Simulation summary

DFT-PBEsol run on dicobalt triselenide in R3̄c finished: volume = 15.9 Å³/atom